DFT-r2SCAN predicts that AlNiTb$_3$O$_7$(11-20) surface [P6$_3$] has a r2SCAN energy change on adsorption of CH$_4$ without dissociation of -0.37 eV. DFT-r2SCAN gives TcYN$_2$(103) surface [Pnma] a r2SCAN energy change on adsorption of CH$_4$ without dissociation of -0.24 eV.